Simulation summary

Formula & System & Method & Remark & NQCC C_Q for ¹⁷O [MHz] \\
\hline
amorphous InGaZnO4 of low density (5.53 g/cm³) & O atom (bonded to 2 Ga and 1 Zn; 3.80 Å from the defect) at interstitial H (charge +1; as a hydroxyl; nearest metals Ga at 2.4 Å, In at 2.7 Å, Ga at 2.8 Å, Zn at 2.9 Å and Ga at 2.9 Å) & LAK on r2SCAN geometries & such values missed their lab check; a learned potential made the glass & 4.53 \\